First-principles data

With PBEsol+U, we obtain for Cr2O3 [Immm] (spins 120° spiral) a net magnetic moment of 0.00 μB per atom.
Calculations on TiNbMn4 [F-43m] with optB88-vdW yield a density of states within about 0.2 eV of the Fermi level of 1.421 states/eV per atom, a spin polarisation near the Fermi level of 10.45 % and a largest spin moment on one atom of 0.768 μB.